AlI3 adsorbed on Al/Rh-terminated RhAl(110) precovered with 2.8 Me-amd per nm², 1.77 nm² cell, Me-amd: N,N'-dimethylacetamidinate / rev-vdW-DF2 (remark: it may split as it lands) / shortest Al-Rh distance (adsorbate Al, surface Rh): 2.36 Å / shortest Al_ads–Al_surf distance: 3.01 Å / shortest I-Rh distance (adsorbate I, surface Rh): 2.78 Å / shortest I-Al distance (adsorbate I, surface Al): 3.08 Å / longest aluminum-iodine bond length in the adsorbate: 2.80 Å